DFT results

[HSE06] Fe3Pt6MnNi2 (C2/m, monoclinic) (remark: not the ground state): magnetic moment per atom = 1.6 μ_B/atom
[PBEsol] KMg4P3 (P4/mmm): volume per atom = 23 Å^3/atom
[B3PW91] half-Heusler LiCdSb: calculated smallest valence-to-conduction band gap at the same k-point = 1.363 eV
[PET-OMat-S (machine-learned potential)] Sr4GeSI2 (P2/m, monoclinic): compression modulus = 24 GPa
[PBEsol] half-Heusler TaIrGe, under biaxial strain of +2% in the (110) plane, other dimensions fixed: wavenumber of the lowest-lying optical phonon at the Brillouin zone centre (negative if imaginary) = 163.9 cm⁻¹, direction-averaged optical dielectric constant = 18.91, long-wavelength refractive index n∞ averaged over polarisation directions = 4.349
[TASK] ordered CdS0.125Se0.875 (P3m1, trigonal): calculated Eg = 2.1 eV
[PBEsol] SrYPtGa (Amm2): ν_VRH = 0.324, polycrystalline longitudinal sound velocity = 3.368 km/s, S-wave velocity of the polycrystalline material = 1.720 km/s, Debye temperature derived from elastic moduli = 195.7 K
[HSE06] Y2Co3Ge (R-3m, rhombohedral): compression modulus = 131 GPa
[PBEsol] ZnIn2PbCl6 (R3, rhombohedral): Debye temperature derived from elastic moduli = 114.4 K
[HSE06] NbP2 (niobium diphosphide) (C2/m, monoclinic), uniaxial [010] strain of +2.4%: volume per atom = 16 Å^3/atom
[r2SCAN] Ba3PtO4 (I4/mmm, tetragonal), (001)-plane biaxial strain: +0.5%: strain energy per atom = 0.855 meV/atom, direction-averaged in-plane stress σip (positive for tension) = 1.504 GPa
[SCAN+rVV10] LaYO2BrI (Imm2, orthorhombic): volume per atom = 23 Å^3/atom
[AM05] HgTa2O6 (Imm2, orthorhombic): effective mass of electrons = 0.60 m_e
[MACE-MPA-0 (machine-learned potential)] Rh3CuNi4 (P4/mmm, tetragonal): volume per atom = 12 Å^3/atom
[HSE06] TaNbSiC3 (P3m1, trigonal) (remark: without LO-TO splitting): highest Γ-point phonon frequency = 749 cm⁻¹
[r2SCAN] Lu2ScZrP4 (P2/m, monoclinic): mass per unit volume = 6.435 g/cm^3, average nearest-neighbour interatomic distance = 2.683 Å, cell parameter a = 6.609 Å, b = 3.812 Å, c-axis length = 6.621 Å, cell angle beta (conventional cell) = 109.3 °
[PBEsol] CsOsF6 (caesium hexafluoroosmate(V)) (R-3, rhombohedral), uniaxial ε_[1-100] = +3%, ε⊥ = 0: wavenumber of the lowest-lying optical phonon at the Brillouin zone centre (negative if imaginary) = 17.88 cm⁻¹
[PET-OMat-S (machine-learned potential)] ordered W2CSi0.5Ge0.5 (P-6m2, hexagonal): volume per atom = 13 Å^3/atom
[r2SCAN] zinc-blende beryllium telluride, +4.5% shear deformation between [110] and [001]: calculated smallest valence-to-conduction band gap at the same k-point = 3.533 eV; vs measured: unstrained BeTe (zinc blende, F-43m): smallest direct gap 4.1 eV (300 K, optical reflection)
[PBEsol] B4PAsSb2 (Amm2, orthorhombic): effective mass of electrons = 0.31 m_e
[PET-MAD-S 1.6+D3(BJ) (machine-learned potential)] AgCuGa2Te2S2 (C2, monoclinic): S-wave velocity of the polycrystalline material = 2.033 km/s, Debye temperature derived from elastic moduli = 236.6 K
[PBEsol] LaIr2GeSi (I4mm): average DOS within approximately ±0.2 eV of the Fermi level = 0.393 states/eV per atom, Hill shear modulus = 97.99 GPa, aggregate Young's modulus Y (VRH) = 243.0 GPa, elastic stiffness constant C11 = 291.7 GPa, elastic stiffness constant C12 = 125.2 GPa, elastic stiffness constant C13 = 94.00 GPa
[r2SCAN] Al6PSb5 (Pmm2, orthorhombic): mass per unit volume = 3.994 g/cm^3, average nearest-neighbour interatomic distance = 2.574 Å, cell parameter a = 4.283 Å, b = 12.88 Å, c-axis length = 6.040 Å, mean distance between the aluminum site and the 4 closest atoms = 2.626 Å
[AM05] BaAgSn (P-6m2, hexagonal) (remark: doubtful: it includes the strain energy of another functional's geometry): ΔHf = -0.5 eV atom⁻¹
[HSE06] ScCuTe2 (P-421m, tetragonal): volume per atom = 25 Å^3/atom
[PBEsol] LaThN2I (P21/m, monoclinic), under an applied pressure of 2 GPa: wavenumber of the lowest-lying optical phonon at the Brillouin zone centre (negative if imaginary) = 45.32 cm⁻¹
[PET-OMat-S (machine-learned potential)] Ga2Al5As2Sb5 (R3m, rhombohedral), uniaxial [0001] strain of +1.2%: strain energy per atom = 1.196 meV/atom, uniaxial stress σ (positive in tension) = 1.145 GPa
[PBEsol+D3(BJ)] Mg4SnSe5 (Immm, orthorhombic): effective mass of electrons = 0.30 m_e
[PBEsol] ordered In0.5Ga0.25Al0.25S (I-4, tetragonal): wavenumber of the lowest-lying optical phonon at the Brillouin zone centre (negative if imaginary) = 38.99 cm⁻¹, direction-averaged optical dielectric constant = 8.979, long-wavelength refractive index n∞ averaged over polarisation directions = 2.997
[AM05] RbCd4P2Bi (R-3m) (remark: doubtful: it includes the strain energy of another functional's geometry): ΔHf = -0.1 eV atom⁻¹
[r2SCAN+rVV10] VPtS3Te (P3m1): mass per unit volume = 6.193 g/cm^3, average nearest-neighbour interatomic distance = 2.436 Å, cell parameter a = 3.510 Å, c-axis length = 11.80 Å, mean distance between the vanadium site and the 3 closest atoms = 2.346 Å
[r2SCAN] CoNi3Cu2In2 (Fmmm, orthorhombic): ΔHf = 0.0 eV atom⁻¹